At the DFT-HSE06 level, an O3≡Si• dangling bond near the SiO2/Si(001) interface (3.1 Å into the amorphous SiO2 from interface 1, total charge 0, reaction: Si• + NH3 → Si-NH2 + H) (remark: one path at one site in one model; the bonds that change differ from those named; the products have a lower arrangement; not checked against measurements) shows an energy of the final state relative to the neutral dangling bond alone and NH3 in the gas of -0.18 eV.